First-principles data

Task: estimate the r2SCAN with HSE06 band edges result for rhenium replacing niobium (Re_Nb) in zeta-Nb2O5 (with the pure elements as reservoirs) (remark: not checked against measurements).
Answer: formation energy with Fermi level in mid gap 3.27 eV and most stable charge with Fermi level in mid gap 2 e